crystal  space group  system  functional  remark  result
Si(001)/SiO₂ interface, model 2  -  Si dangling bond (backed by three Si, a model of the Pb1 centre) near the interface, 1.1 Å into the Si from interface 2, total charge 0, reaction: Si• + HF → Si-F + H  hybrid DFT (HSE06)  one path at one site in one model; an end point may not be fully relaxed; not checked against measurements  reaction energy at infinite separation of reactants and products 0.56 eV
perovskite CaTiO3 with 1 K for Ca and 1 Ta for Ti in 8 formula units  -  one quasi-random cell, stress-free, space group P1, pseudocubic axes a ≤ b ≤ c  r2SCAN+rVV10  not checked against measurements  unit cell parameter a 3.830 Å; unit-cell dimension b 3.831 Å; unit cell parameter c 3.843 Å; formula-unit volume 56.40 Å^3
H₂O₂ on the fluorinated (111) surface of bixbyite Y₂O₃ carrying 3.1 bridging F atoms per nm²  -  coverage 0.52 per nm², intact  r2SCAN+rVV10  at best metastable, as a reacted form is lower in r2SCAN+rVV10  surface deformation energy 0.12 eV; molecular deformation energy on adsorption 0.07 eV; interaction term of the adsorption energy, with adsorbate and surface in their deformed geometries -1.55 eV; nonlocal dispersion contribution to the adsorption energy -0.15 eV; ΔZPE_ads 0.07 eV; maximum harmonic frequency of the adsorbate 3324 cm⁻¹
amorphous In-Ga-Zn oxide (In:Ga:Zn = 2:3:1)  -  Ga atom (bonded to 4 O; 3.02 Å from the defect) at interstitial H (charge -1; as a hydroxyl; nearest metals Ga at 2.5 Å, In at 2.7 Å, In at 2.8 Å, In at 3.0 Å and Ga at 3.0 Å)  DFT (r2SCAN)  not checked against measurements; a learned potential made the glass; it may ionize in a larger cell; metals trap two of the electrons, and in HSE06 such forms are almost never as stable as charge +1; without the cell's charged background, about 0.2 eV higher per unit of positive charge; with the core hole its sign may differ  initial-state Ga 1s core-level shift (CLS) from the mean Ga binding energy in the defect-free film 0.06 eV; initial-state chemical shift of the Ga 1s XPS binding energy from the same atom's defect-free value 0.03 eV
amorphous 5:1:6 indium-gallium-zinc oxide  -  In atom (neighbours O at 2.00, 2.06, 2.08 and 2.09 Å; nearest metal Zn at 3.03 Å; 2.82 Å from the defect) at an O vacancy with one H 3.5 Å away (charge 0; as H on metal; the missing O was bonded to 3 In; the metals nearest to the vacant site are In at 2.0 Å, In at 2.3 Å, In at 2.5 Å, In at 2.8 Å and Zn at 3.4 Å)  HSE06 on r2SCAN geometries  a learned potential made the glass; it may ionize in a larger cell; this form is never the stable one in HSE06  integrated s spin density within the atom's PAW sphere 0.002 electrons; p-orbital spin population in the atom's PAW sphere 0.001 electrons; d-orbital spin population in the atom's PAW sphere 0.002 electrons
amorphous InZnO_x (In/Zn = 1/2)  -  O atom (bonded to 1 In and 3 Zn; 3.40 Å from the defect) at interstitial H (charge -1; as a hydroxyl; nearest metals Zn at 2.2 Å, Zn at 2.5 Å, Zn at 2.6 Å, In at 2.8 Å and In at 2.9 Å)  LAK on r2SCAN geometries  such values missed their lab check; a learned potential made the glass; it may ionize in a larger cell; metals trap two of the electrons, and in HSE06 such forms are almost never as stable as charge +1  ¹⁷O NMR quadrupolar coupling parameter C_Q -1.62 MHz
A-type La₂O₃  -  O self-interstitial, net spin 0 μB at charge 0 and 1 μB at charge -1, in a metastable form at charge 0  DFT (r2SCAN)  one charge is never the lowest (negative U); one vibration describes it poorly; from an extrapolated curve; such values missed their lab check  SHR in charge state 0, from the geometry of charge state -1 35; SHR in charge state -1, from the geometry of charge state 0 200
Cl segregated to the coincidence interface between Ru(0001) and N-terminated wurtzite AlN(0001̄)  -  substituting on the most open Ru site, one solute atom per 0.76 nm², matched at 4:3 surface cells, rotated by 30°, AlN strained by 0.5% and 0.5%  DFT (r2SCAN)  not checked against measurements; an idealized interface, with no sites tried inside the AlN  ΔE_seg (bulk Ru substitutional reference, negative = exothermic segregation) -2.21 eV
amorphous 2:1:3 indium-gallium-zinc oxide  -  O atom (bonded to 2 In and 2 Zn at 1.98 to 2.22 Å), defect-free, quenched sample 7  DFT (r2SCAN)  such values missed their lab check; a learned potential made the glass  ¹⁷O NMR quadrupolar coupling parameter C_Q -2.86 MHz; η (EFG) 0.20
clean Si(001)-2×1 terminated by a monolayer of P  -  neutral Pb atom on Si's site, 2.36 nm² cell  HSE06-D3(BJ)//r2SCAN+rVV10  r2SCAN+rVV10 missed its lab check  segregation energy from the ninth to the second atomic layer, negative if favourable -0.65 eV; ΔE_seg (L9 → L3, trough site between dimer rows), <0 favourable -0.57 eV; energy change on moving the atom from the ninth to the fourth layer, between dimer rows -0.40 eV; segregation energy from layer 9 to layer 4 (beneath a dimer row), negative if favorable 0.35 eV; layer-9-to-layer-6 segregation energy, negative values favour segregation -0.02 eV
homogeneous gas reaction in which HfF₄ and BCl₃ swap ligands to yield HfClF₃ and BCl₂F  -  -  CCSD(T)//ωB97X-D3(BJ)  not checked against measurements; its basis overbinds saddles with such heavy atoms, so the barrier is probably too low  enthalpy of the singlet transition state for step 2 of 2 relative to the separated reactants at 298 K -43.0 kJ/mol
IrO2  P42/mnm  Si on Ir's site, rich limits set by the pure elements or spontaneous vacancies, ignoring other compounds  optB86b-vdW on r2SCAN geometries  not checked against measurements  Si impurity formation energy in the Ir-rich limit, referenced to bulk Si -4.57 eV; Si impurity formation energy in the O-rich limit, referenced to bulk Si -7.41 eV
Ge-I  -  P–Bi defect pair (P_Ge–Bi_Ge), in its lowest form at each charge  hybrid DFT (HSE06)  the pair may not be bound  ε(+2/0) − E_VBM at ΔV/V = -1.5% (hydrostatic) 0.237 eV; ε(+2/0) − E_VBM at ΔV/V = +1.5% (hydrostatic) 0.262 eV; charge transition level ε(+2/0) relative to the VBM at -2% biaxial strain in the (001) plane, most favorable defect orientation 0.119 eV; charge transition level ε(+2/0) relative to the VBM at +2% biaxial strain in the (001) plane, most favorable defect orientation 0.087 eV; defect level E(+2/0) − Ev in the most stable orientation, uniaxially stressed along [110] to -1% strain 0.164 eV; defect level E(+2/0) − Ev in the most stable orientation, uniaxially stressed along [110] to +1% strain 0.199 eV
elementary step CH₃NC(CH₃)NCH₂* + * → CH₃NC(CH₃)NCH* + H* on NiAl(100) with Al termination  -  -  RPBE//rev-vdW-DF2  not checked against measurements  surface reaction energy ΔE, each adsorbate in its own cell 0.52 eV
clean Cu₂O(111) surface  -  surface Cu atom (bonded to H and O, and to Si of the adsorbate; 0.7 Å below the adsorbate-free surface's top heavy atom) beside reacted trisilylamine (split into H8NSi3 (on Cu and O) and H (on Cu)), coverage 0.81 per nm²  r2SCAN+rVV10  another termination may be more stable; the surface is metastable, as it has a lower form; other products may be lower  bond distance R(Cu–H) 1.58 Å; bond distance R(Cu–O) 1.89 Å; r(Cu_surf–Si_ads) 2.81 Å
AlN  P6₃mc  knocked-on aluminum atom, wurtzite structure, bonded to 4 N, 192-atom cell at 0 K, kicked about 3° off [000-1], 69° from pointing at a bonded neighbour, on a line that passes 0.2 Å from the N atom 3.1 Å ahead, one trajectory after a recoil of 106 eV  r2SCAN molecular dynamics  -  kinetic energy of the primary knock-on atom at 35.78 fs 2.15 eV; kinetic energy of the primary knock-on atom at 53.38 fs 1.87 eV; kinetic energy of the primary knock-on atom at 80.78 fs 2.65 eV; kinetic energy of the primary knock-on atom at 120.06 fs 1.54 eV; kinetic energy of the primary knock-on atom at 179.75 fs 0.18 eV; kinetic energy of the primary knock-on atom at 269.83 fs 0.29 eV
Ru migration along the fcc Ir Σ11 (113)[11̄0] symmetric tilt GB  -  -  RPBE  the same calculation in r2SCAN missed its lab check; not relaxed in its magnetic state  minimum activation energy over directions, referenced to bulk diffusion -1.70 eV; lowest grain-boundary diffusion activation energy relative to bulk, including the segregation energy -1.70 eV
BaTiO₃-based perovskite alloy with 1 Mg on the Ti sublattice and 2 La on the Ba sublattice per 8 formula units  -  lowest arrangement found, stress-free, space group Cm  HSE06 on r2SCAN+rVV10 geometries  not checked against measurements  calculated E_gap 3.72 eV
O vacancy near the interface of SiO₂ on strain-relaxed Si₀.₂₅Ge₀.₇₅(001)  -  0.0 Å into the amorphous SiO2 from interface 1  DFT (r2SCAN)  one site in one model; one charge is only metastable; the same calculation in HSE06 missed its lab check  energy of the 0/-1 transition level relative to the valence-band edge of Si₀.₂₅Ge₀.₇₅ 3.03 eV; energy of the 0/-2 transition level relative to the valence-band edge of Si₀.₂₅Ge₀.₇₅ 1.94 eV; energy of the -1/-2 transition level relative to the valence-band edge of Si₀.₂₅Ge₀.₇₅ 0.86 eV
gas-phase dissociative ionization e⁻ + LaCl2(SMe) → LaCl2 + SMe⁺ (rearranged) + 2 e⁻  -  -  PBE0-D3(BJ)//ωB97X-D3(BJ)  not checked against measurements  thermodynamic threshold (T = 0 K) 11.67 eV
zinc-blende BN  -  N self-interstitial, net spin 2 μB at charge +1 and 1 μB at charge 0  HISS  -  ΔQ in the one-dimensional configuration coordinate diagram (+1/0) 0.67 amu^½ Å; largest single-atom relaxation between charge states +1 and 0 0.07 Å
hydrolytic cleavage of Si-O in Si(OH)₃-OH facilitated by HF, in water  -  3 further explicit waters, etchant at 1 mol/L, associative path  ωB97M-V/SMD//B3LYP-D4  this method missed its lab check  reactant complex (RC) electronic energy relative to infinitely separated reactants -45.2 kJ/mol; electronic energy of transition state 1 (silicon–oxygen bond formation) referenced to the infinitely separated reactants -5.0 kJ/mol; ΔE_elec of the first intermediate (adduct) vs. separated reactants -9.2 kJ/mol; ΔE_elec of the H-transfer transition state TS2 vs. separated reactants 10.6 kJ/mol; electronic energy change on forming the second intermediate (an adduct) from the isolated reactants 9.9 kJ/mol; ΔE(TS3, H transfer) relative to isolated reactants 9.5 kJ/mol
amorphous 1:2:1 indium-gallium-zinc oxide  -  O atom (neighbours Ga at 1.81 Å (which has 4 O), Ga at 1.86 Å (4 O), In at 2.25 Å (4 O); 2.67 Å from the defect) at an O vacancy holding one H (charge -1; as H on metal; the missing O was bonded to 1 In, 1 Ga and 1 Zn; nearest metals Zn at 1.7 Å, Ga at 1.9 Å, In at 2.6 Å, Ga at 3.0 Å and Ga at 3.4 Å)  LAK ΔSCF on r2SCAN geometries  not checked against measurements; a learned potential made the glass; it may ionize in a larger cell; metals trap two of the electrons, and in HSE06 such forms are almost never as stable as charge +1; without the cell's charged background, about 0.2 eV higher per unit of positive charge  EB(O 1s) − ⟨EB(O 1s, defect-free film)⟩ -0.14 eV
am-HfO₂ with a surface F concentration of 6.7 at./nm²  -  C atom (bonded to 3 H and O) of intact adsorbed MeOH, coverage 0.84 per nm²  r2SCAN ΔSCF on r2SCAN+rVV10 geometries  its lab check passed, but had no case like this; one small patch, and a learned potential made the glass; the surface is metastable, as it has a lower form; a bond of the surface opens  BE(C 1s) relative to E_vac of the surface prior to adsorption (single-line experimental calibration) 292.68 eV